compound; case; theory; remark; result
pristine (100) facet of Cu; ordered monolayer of the alcohol C4H10O (R-OH → RO* + ½ H2, R = butyl), 4.51 × 10¹⁴ molecules/cm², 2 per cell; rev-vdW-DF2; "this kind of calculation missed its lab check; such changes were mostly too negative"; change in work function on coating -1.17 eV
pristine (010) surface of β-Ga2O3; ordered monolayer of the sulfonic acid C4H10O3S (R-SO3H → RSO3* + H*, R = butyl, H* on a surface anion), 2.91 × 10¹⁴ molecules/cm², 2 per cell; BEEF-vdW on rev-vdW-DF2 geometries; "this kind of calculation missed its lab check; such changes were mostly too negative"; change in work function on coating (the step in the vacuum level, with no band bending) -0.43 eV
bare β-Mo2N(001); ordered monolayer of the carboxylic acid C13H26O2 (R-COOH → RCOO* + ½ H2, R = dodecyl), 3.69 molecules per nm², 2 per cell; BEEF-vdW on rev-vdW-DF2 geometries; "this kind of calculation missed its lab check; r2SCAN+rVV10's magnetism here may be an artefact; such changes were mostly too negative"; change in work function on coating -0.79 eV
pristine (111) facet of Ir; ordered monolayer of the phosphonic acid C8H19O3P (R-PO(OH)2 → RPO3* + H2, R = octyl), 3.93 × 10¹⁴ molecules/cm², 1 per cell; optB88-vdW on rev-vdW-DF2 geometries; "this kind of calculation missed its lab check; such changes were mostly too negative; noisy by about 0.05 eV"; change in work function on coating -1.65 eV
unmodified NiAl (110) surface; ordered monolayer of the thiol C12H23F3S (R-SH → RS* + ½ H2, R = 12,12,12-trifluorododecyl), 2.89 × 10¹⁴ molecules/cm², 1 per cell; BEEF-vdW on rev-vdW-DF2 geometries; "this kind of calculation missed its lab check; such changes were mostly too negative"; change in work function on coating -0.12 eV
bare WC(0001), ending in W; ordered monolayer of the amine C10H6F17N (R-NH2 → RNH2*, R = 1H,1H,2H,2H-perfluorodecyl), 2.28 × 10¹⁴ molecules/cm², 1 per cell; r2SCAN+rVV10 on rev-vdW-DF2 geometries; "this kind of calculation missed its lab check; such changes were mostly too negative"; change in work function on coating -1.03 eV
unmodified TiN (100) surface; ordered monolayer of the carboxylic acid C7HF5O2 (R-COOH → RCOO* + ½ H2, R = pentafluorophenyl), 3.74 × 10¹⁴ molecules/cm², 2 per cell; rev-vdW-DF2; "this kind of calculation missed its lab check; such changes were mostly too negative"; change in work function on coating 1.70 eV
bare Cu2O(111); ordered monolayer of the sulfonic acid C6H6O3S (R-SO3H → RSO3* + H*, R = phenyl, H* on a surface anion), 4.84 molecules per nm², 3 per cell; optB88-vdW on rev-vdW-DF2 geometries; "this kind of calculation missed its lab check; such changes were mostly too negative; a non-stoichiometric surface may be more stable; not every molecule is bonded to the surface; protons moved, so the layer isn't quite the equation's product; includes a rearrangement of the surface"; change in work function on coating (the step in the vacuum level, with no band bending) 0.34 eV
bare tetragonal SrTiO3(001), SrO-ended; ordered monolayer of the carboxylic acid C13H26O2 (R-COOH → RCOO* + H*, R = dodecyl, H* on a surface anion), 4.95 × 10¹⁴ molecules/cm², 3 per cell; rev-vdW-DF2; "this kind of calculation missed its lab check; such changes were mostly too negative; includes a rearrangement of the surface"; change in work function on coating (the step in the vacuum level, with no band bending) 1.98 eV
bare Al(111); ordered monolayer of the sulfonic acid C12H26O3S (R-SO3H → RSO3* + ½ H2, R = dodecyl), 3.63 molecules per nm², 1 per cell; BEEF-vdW on rev-vdW-DF2 geometries; "this kind of calculation missed its lab check; such changes were mostly too negative; a thicker slab binds a little more weakly"; change in work function on coating -1.01 eV
bare θ-TaN(0001), ending in Ta; ordered monolayer of the amine C8H19N (R-NH2 → RNH2*, R = octyl), 4.48 molecules per nm², 1 per cell; optB88-vdW on rev-vdW-DF2 geometries; "this kind of calculation missed its lab check; such changes were mostly too negative; noisy by about 0.05 eV"; change in work function on coating -2.85 eV
pristine (111) facet of Pd; ordered monolayer of the carboxylic acid C11H5F17O2 (R-COOH → RCOO* + ½ H2, R = 1H,1H,2H,2H-perfluorodecyl), 2.54 × 10¹⁴ molecules/cm², 1 per cell; BEEF-vdW on rev-vdW-DF2 geometries; "this kind of calculation missed its lab check; r2SCAN+rVV10's magnetism here may be an artefact; such changes were mostly too negative; without spin, though the layer may be magnetic"; change in work function on coating -0.27 eV